Within DFT-PBE, NbO6Rb2Ta (P4/mmm) is found to have a heat of formation of -2.51 eV/atom.

Within SCAN, Si2CGe (P3m1) is found to have a heat of formation of 0.34 eV/atom.

Ag3CoCu2Sn6 (P-3m1) was studied in DFT-PBE (remark: doubtful: it includes the strain energy of another functional's geometry), where its heat of formation equals 0.04 eV/atom.

Within DFT (r2SCAN), a sheet of Zr3SnS8 (remark: doubtful: it includes the strain energy of another functional's geometry) is found to have a heat of formation of -1.41 eV/atom.